Task: estimate the r2SCAN+D3(BJ)-ATM+SOC result for FrAu2CuSe2 (C2/m, monoclinic) (+2% strain applied along the [010] axis).
Answer: mean atomic volume 31 A^3/atom

Q: What does BEEF-vdW give for PdAu4Sn (C2/m, monoclinic) (ε_biax = +2.25% in the (010) plane)?
A: The computed VBM–CBM gap is 0.0 eV.

Q: What does GGA-PBEsol give for AlInGa4P2As4 (C222, orthorhombic)?
A: The average electron effective mass is 0.06 m_0.

Q: What does r²SCAN give for kesterite Ag2ZnSnTe4 (ε_biax = +0.75% in the (001) plane)?
A: The computed VBM–CBM gap is 0.4 eV.

Task: estimate the HSE result for Cd8S6SeTe (R3m, rhombohedral).
Answer: average electron effective mass 0.14 m_0

Q: What does AM05 give for ScGaO2Se (P4mm, tetragonal) (remark: doubtful)?
A: The average electronic part of the relative permittivity is 6.253 and the orientationally averaged refractive index in the long-wavelength limit is 2.501.

Task: estimate the OFR2 result for BaSrAs2 (P-6m2, hexagonal).
Answer: computed min. direct gap 0.862 eV

Q: What does PET-MAD-S 1.6 (machine-learned potential) give for ZnMg3SeTe2S (Pm, monoclinic)?
A: The ΔH_f is -1.1 eV per atom.

Task: estimate the r2SCAN+D3(BJ) result for Sr3CaN2F2 (R-3m, rhombohedral) (remark: doubtful: it includes the strain energy of another functional's geometry).
Answer: ΔH_f -2.2 eV per atom

Q: What does SevenNet-l3i5 (machine-learned potential) give for Sc2AsO2 (I4/mmm, tetragonal) (remark: without LO-TO splitting)?
A: The maximum zone-center phonon frequency (no LO-TO splitting) is 537 cm^-1.

Q: What does r²SCAN give for TaMoW2 (Fm-3m, cubic) (constrained to the TaNbW2 lattice)?
A: The nearest-neighbor distance averaged over all atoms is 2.794 Å and the average Mo-site bond length (8 nearest neighbors) is 2.794 Å.

Task: estimate the CAM-B3LYP result for B7P2As3Sb2 (R3m, rhombohedral) ((11-20)-plane biaxial strain: +3.6%, cell clamped out of plane).
Answer: computed VBM–CBM gap 3.6 eV